Compound; Functional; Remark; Binding energy of the free neutral atom to the sheet (positive if bound) [eV]
an adatom of Cs on free-standing monolayer 2H-WS2; hybrid DFT (HSE06); "depends on the cell's size; not checked against measurements"; 1.41
Mo adatom on a freestanding 2H-WSe₂ monolayer; rev-vdW-DF2; "the same atoms are lower as another defect; not checked against measurements"; 0.86
interstitial vanadium inside the layer in free-standing monolayer 2H-MoS2; r2SCAN+rVV10; "the same atoms are lower as another defect; not checked against measurements"; 1.44